Computed values

Compound; System; Method; Remark; Reaction energy of ligand uptake [eV]
amorphous HfO2 with 6.7 F per nm²; reaction HfI3* + F* + SiI4(g) → HfI4* + SiFI3(g) at a top Hf atom (originally bonded to 5 F and 1 O), 1.19 nm² cell; ωB97M-V//r²SCAN+rVV10; "not checked against measurements; a state may be metastable; one patch of a glass that a learned potential made; the surface is metastable, as it has a lower form"; -0.39
fluorinated α-Al2O3(0001), with 10.2 F per nm²; reaction Al(CH3)2* + F* + CH4(g) → Al(CH3)3* + HF(g) at a top Al atom (originally bonded to 3 F and 3 O), in a rebuilt form of the surface, 1.37 nm² cell; HSE06-D3(BJ)//r²SCAN+rVV10; "not checked against measurements; a state may be metastable; the starting site has a lower form; the surface has many rebuilt forms, and lower ones may exist"; 2.01
5-fold site of α-AlF₃(011̄2); reaction AlI2* + F* + HI(g) → AlI3* + HF(g) at a top Al atom (originally bonded to 5 F), 1.92 nm² cell; RPBE//r²SCAN+rVV10; "not checked against measurements; a state may be metastable"; 0.59